Simulation summary

With r2SCAN, we obtain for AgGaGeSe4 in I-4 an average volume per atom of 25.5 Å3/atom. With PBEsol+D3, we obtain for Ca3Ga2O6 in I4/mmm a calculated band gap of 1.49 eV. Calculations on TaHg3 in P-6m2 with TM yield an electronic density of states near the Fermi level (within about 0.2 eV) of 0.546 states/eV per atom and a ⟨vF⟩ of 4.547 10⁵ m/s. With PBEsol, we obtain for Ge2ZnS2Te in P-3m1 an electronic density of states near the Fermi level (within about 0.2 eV) of 0.050 states/eV per atom.